Calculated properties

Crystal; System; Theory; Remark; Result
Cl substituting for Co at the coincidence interface of Si-terminated CoSi2(111) with N-terminated wurtzite AlN(000-1); substituting for Co 1.2 Å from the interface plane, one solute atom per 1.10 nm², matched at 9:13 surface cells, rotated by 13.9°, AlN strained by 0.7% and 0.7%; DFT (r2SCAN); "not checked against measurements; an idealized interface, with no sites tried inside the AlN"; segregation energy E_seg (zero: solute substituting in bulk CoSi2, negative: bound) -1.28 eV
Si substituting for Co at the coincidence interface of Si-terminated CoSi2(111) with Ta-terminated WC-type TaN(0001); substituting on the most open Co site, one antisite atom per 0.86 nm², matched at 7:12 surface cells, rotated by 10.9°, TaN strained by -2.2% and -2.2%; DFT (r2SCAN); "not checked against measurements; an idealized interface, with no sites tried inside the TaN"; segregation energy E_seg (zero: solute substituting in bulk CoSi2, negative: bound) -0.36 eV
S replacing Co at the Σ5 (310) symmetric tilt boundary about [001] in fluorite-structured CoSi2; substituting for Co 0.2 Å from the boundary plane, one solute atom per 0.89 nm²; DFT (r2SCAN); "not checked against measurements; the solute has traded sites with a host atom; the solute relaxes over 1 Å off that site"; segregation energy E_seg (zero: solute substituting in bulk CoSi2, negative: bound) -0.82 eV
P occupying an interfacial Si site in the coincidence-matched Si-terminated CoSi2(111)/β-Si3N4(0001) heterostructure; one solute atom per 0.49 nm², matched at 4:1 surface cells, rotated by 0°, Si3N4 strained by -1.2% and -1.2%; DFT (r2SCAN); "not checked against measurements; an idealized interface, with no sites tried inside the Si3N4"; solute binding energy at the most stable site relative to a substitutional site in bulk CoSi2, negative if bound 0.03 eV
Cl_Si at the CoSi2(111)/Ti(0001) coincidence interface (Si-terminated CoSi2); substituting for Si 0.3 Å from the interface plane, one solute atom per 0.86 nm², matched at 7:12 surface cells, rotated by 10.9°, Ti strained by -2.2% and -2.2%; DFT (r2SCAN); "not checked against measurements; an idealized interface, with no sites tried inside the Ti; the partner has distorted; the host has moments that may be an artifact; the interface was relaxed in a higher electronic state"; segregation energy E_seg (zero: solute substituting in bulk CoSi2, negative: bound) -1.77 eV
B substituting for Si at the coincidence interface of Si-terminated CoSi2(111) with two sheets of graphene; one solute atom per 1.10 nm², matched at 3:7 surface cells, rotated by 10.9°, graphene strained by 0.1% and 0.1%; r²SCAN+rVV10; "not checked against measurements; an idealized interface, with no sites tried inside the graphene"; solute binding energy at the most stable site relative to a substitutional site in bulk CoSi2, negative if bound -0.65 eV
B substituting for Si at the coincidence interface of Si-terminated CoSi2(111) with Ru(0001); one solute atom per 0.86 nm², matched at 7:13 surface cells, rotated by 5.2°, Ru strained by 2% and 2%; RPBE; "not checked against measurements; an idealized interface, with no sites tried inside the Ru"; solute binding energy at the most stable site relative to a substitutional site in bulk CoSi2, negative if bound -1.01 eV